DFT results

Compound  Symmetry  Case  Method  Result
LiAu2  P-3m1  -  r2SCAN  N(E) within ~0.2 eV of E_F 0.244 states/eV per atom; average v_F 12.67 10⁵ m/s
SiGe3  P3m1  +1.5% biaxial strain in the (0001) plane  GW (G0W0@PBE)  calculated smallest direct gap 0.523 eV